First-principles data

1. amorphous InGaZnO4 of low density (5.24 g/cm³), Ga atom (bonded to 5 O at 1.85 to 2.15 Å), defect-free, quenched sample 2: HSE06 on r²SCAN geometries (remark: such values missed their lab check; a learned potential made the glass) C_Q (e²qQ/h) of ⁷¹Ga -18.0 MHz
2. amorphous SiO2 surface bearing 4.1 OH groups per nm², reaction Ru(tmm)(CO)3 → Ru(tmm)(CO)2* + CO (Ru(tmm)(CO)3 = tricarbonyl(trimethylenemethane)ruthenium) at a full inhibitor layer of tris(dimethylamino)(methyl)silane (bound by SiMe(NMe2)3 + H* → SiC5H15N2* + C2H7N; 1.4 per nm²), less one molecule per cell,, surface cell area 1.45 nm²: rev-vdW-DF2//r²SCAN+rVV10 (remark: not checked against measurements; an unconfirmed saddle; one patch of a glass that a learned potential made; the slab has a lower form) energy of the transition state with respect to the separated reactants 1.21 eV, E_TS − E_IS, with the adsorbed state as initial state (IS) 1.91 eV, change in transition-state energy on inhibition, inhibited minus uninhibited, most favourable site on each surface 0.13 eV
3. monoclinic HfO2 in P2_1/c, No. 14, sodium substitutional on hafnium (NaHf), charge state -3: hybrid DFT (HSE06) d_NN(Na–O) 2.17 Å, Na–O stretching force constant for the nearest O atom 3.0 eV/Å², separation of sodium from its 2nd nearest neighbouring oxygen atom 2.19 Å, k_stretch(Na–O) for the 2nd closest O atom to Na 2.6 eV/Å², Na–O distance (3rd nearest O atom) 2.25 Å, Na–O bond-stretching force constant k (3rd closest O atom) 1.8 eV/Å²
4. polar orthorhombic HfO2 (space group 29) with cation-site Fe at 18.8% and compensating O vacancies on 4.69% of the O sublattice, cell relaxed to zero stress, single Hf26Fe6O61 SQS, all units switched together through Pbcm, oxygen penetrating the cation planes: r²SCAN+rVV10 (remark: not checked against measurements; an electronic state is unsure) energy barrier to polarisation reversal, ΔE_b 165.7 meV per formula unit, reaction energy of polarization switching, E_final − E_initial, without dopant rearrangement 11.9 meV per formula unit, half the switched polarization along c 74.5 μC cm⁻²
5. orthorhombic NiSi in Pnma, No. 62, freestanding 3.07 nm (100) film, 48 atomic layers thick, terminated on each side by Si 0.87 Å above the next Ni plane before relaxation, current in the [010] direction at 300 K: DFT (r2SCAN) (remark: not checked against measurements) ballistic-limit G/W 19.7 G₀/nm, area-normalized ballistic conductance 0.497 ×10¹⁵ S/m², area-normalized ballistic conductance relative to bulk 0.878, σ/σ_bulk (same constant τ) 0.626
6. β-Si3N4(0001) substrate with reactive-site densities of 6.0 NH2/nm² and 6.0 NH/nm², reaction N-H* + WCl5 → N-WCl4* + HCl (first ligand exchange), 1.50 nm² supercell: HSE06-D3(BJ)//r²SCAN+rVV10 with a ωB97M-V cluster correction (remark: r2SCAN+rVV10 missed its lab check on barriers; a lower path may exist; includes a rearrangement after desorption) E_a,overall incl. desorption (largest energy increase from any state to a later one) 0.57 eV
7. amorphous silicon oxycarbide with 9% C and no H (modelled as Si42C10O64), one N2 molecule: r²SCAN on r²SCAN+rVV10 geometries (remark: not checked against measurements; the glass is a bond-switching model; for the intact gas, which may also react with the glass; in some cells the top is approximate, as no saddle converged) energy barrier for permeation from the gas phase to the highest saddle point on the most favourable path through the glass, median across 5 simulation cells 0.86 eV, median percolation barrier for diffusion through 5 glass cells, each measured from its deepest site 0.95 eV
8. GaN, molybdenum substitutional on gallium (MoGa), ground-state structure at each charge state q: hybrid DFT (HSE06) (remark: not checked against measurements) formation energy change ΔE_form at the VBM for defect charge +3 and a -1.5% hydrostatic change in cell volume 143 meV, formation energy change ΔE_form at the VBM for defect charge +3 and a +1.5% hydrostatic change in cell volume -141 meV, strain-induced shift in formation energy under -2% in-plane biaxial strain on (001), q = +3, E_F = E_VBM 526 meV, strain-induced shift in formation energy under +2% in-plane biaxial strain on (001), q = +3, E_F = E_VBM -118 meV, formation enthalpy change of the defect in charge state +3 with uniaxial loading along [100] to -1% strain, preferred orientation, Fermi energy at the valence-band edge 200 meV, formation enthalpy change of the defect in charge state +3 with uniaxial loading along [100] to +1% strain, preferred orientation, Fermi energy at the valence-band edge 18 meV